Calculated properties

According to r2SCAN+rVV10, a sheet of ordered Hf₀.₈Zr₀.₂S₂ (space group C2/m) (1 layer) has an ionization energy of 6.69 eV.
At the PBE level, a neutral Sr-site vacancy (V_Sr) in Sr₂TiSnO₆ (space group I4/m) (30-atom cell) shows an average outward breathing displacement of the defect's nearest neighbours of 0.060 angstrom and a largest displacement of a host atom of 0.334 angstrom.